Computed values

compound	symmetry	system	theory	remark	result	observed
layered hexagonal aluminum nitride	P6_3/mmc	(11-20) surface plane, 8.3-Å-thick slab	DFT-LDA	-	electron affinity χ 2.89 eV	AlN (phase not stated): electron affinity = 1.9 eV (clean surface, approximate)
SnPtS2Se2	P2/m	-	r2SCAN+D3(BJ)	-	effective mass of electrons 0.57 m_0	-
SnSb2Te4	R-3m	-	HSE03	-	calculated direct gap E_g,dir 0.308 eV	-
Ca3La	Pm-3m	-	DFT (PBE)	-	cell volume per atom 41.4 Å³ per atom	-
AlIn5P6	Pm	Cd on the In site (site 2 of 5), site fraction 1/10	DFT-LDA	-	substitution energy E_sub 1.01 eV	-
hexagonal diamond silicon	P6_3/mmc	(0001) surface plane, film thickness: 12.7 Å, termination: H	HSE06 hybrid DFT	-	ionization potential (IP) 4.94 eV	-
δ′-Ti2N	I41/amd	-	DFT-LDA	-	mean density of states in a window of roughly ±0.4 eV centred on E_F 0.495 states/eV per atom	-
tetragonal LaC2	I4/mmm	(001) surface, 6.6 Å film	DFT (PBE)	-	average nearest-neighbor distance ⟨d_NN⟩ 1.698 Å; separation of the film's two opposite outermost atomic planes 4.474 Å; smallest interatomic separation 1.296 Å	-
θ-aluminium oxide	-	(1 0 0) surface plane, 11.6-Å-thick slab	HSE06@PBE	-	calculated band gap 6.09 eV	bulk Al2O3 (θ, C2/m): band gap = 7.4 eV
CdNiTe4Ti	R3m	-	rev-vdW-DF2	-	mean density of states in a window of roughly ±0.2 eV centred on E_F 0.774 states/eV per atom	-
ordered Mg0.5Zn0.5O	P-4m2	neutral Zn monovacancy, supercell size: 32 atoms	r2SCAN meta-GGA	-	net magnetic moment of the simulation cell (spin only) 2 μ_B; maximum atom-resolved spin moment 0.315 μ_B	-
wurtzite zinc telluride	P6_3mc	(11-20) surface plane, 8.7-Å-thick slab	DFT (PBE)	-	ionization potential (IP) 5.39 eV	ZnTe (F-43m): ionisation energy = 5.79 eV
GeHfN4Si	P2_1/m	-	DFT (PBEsol)	doubtful: the cell and its end members may not have kept one structure	mixing energy relative to GeSi2N4 and GeHf2N4 in the P21/m structure 55.32 meV/atom	-
silicon dioxide (SiO2)	I-4m2	neutral O monovacancy (site 3 of 3), supercell size: 30 atoms	rSCAN	-	calculated largest energy gap near the Fermi level 5.465 eV; calculated E_LUMO − E_HOMO 5.465 eV	undoped SiO2 (amorphous, fused silica): band gap = 9.0 eV (298 K)
ordered Hf0.75Zr0.25N	Imm2	-	MACE-MPA-0 (machine-learned potential)	-	Hill-averaged shear modulus G_H 149.8 GPa; isotropic Young's modulus in the Voigt–Reuss–Hill (VRH) scheme 376.9 GPa; Voigt-Reuss-Hill Poisson ratio ν_VRH 0.258; polycrystalline longitudinal sound velocity 6.187 km s⁻¹; isotropic aggregate V_S 3.532 km s⁻¹; θ_D^el 513.2 K	-
PbSeSn2Te2	P3m1	(11-20) surface plane, 8.8-Å-thick slab	HSE06@PBE	-	ionization potential (IP) 4.72 eV	-
TiO2	Pnma	(001) surface, 9.0 Å film	DFT (PBEsol)	-	average nearest-neighbor distance ⟨d_NN⟩ 1.837 Å; separation of the film's two opposite outermost atomic planes 7.718 Å; smallest interatomic separation 1.782 Å	-
CoCu3	Pm-3m	-	SevenNet-0 (machine-learned potential)	-	ΔE_f 0.16 eV/atom	-
LiAg2Ga	Fm-3m	(110) surface, 6.6 Å film	DFT (PBEsol)	doubtful	mean density of states in a window of roughly ±0.2 eV centred on E_F 0.380 states/eV per atom	-
ordered In0.5Ga0.5N	P3m1	-	DFT (PBEsol)	-	cell volume per atom 13.4 Å³ per atom	-
O4SnV	Cmmm	(1 0 0) surface plane, 9.7-Å-thick slab	DFT (PBEsol)	-	maximum atom-resolved spin moment 1.086 μ_B	-
As3Ga4N	P-43m	neutral As-on-Ga antisite, 32-site supercell, all Δμ = 0 relative to the elemental phases	DFT (PBEsol)	doubtful: it includes the strain energy of another functional's geometry	defect formation enthalpy ΔH_f 1.00 eV	-
pyrite-type stannic oxide	-	(0 0 1) surface plane, 10.2-Å-thick slab	RPBE	doubtful: it includes the strain energy of another functional's geometry	surface energy σ 1.17 J/m2	-
calcite lutetium borate	-	Ge on the B site, site fraction 1/6	DFT (PBE)	-	cell parameter a 4.992 Å; lattice parameter c 16.19 Å; average bond length at the dopant site (3 nearest neighbors) 1.805 Å; lattice volume change on a per-atom basis 2.835 %	-